Compound  System  Method  Ionization potential [eV]
6H-lead iodide  freestanding sheet, layer count 2  PBE0@PBE  7.16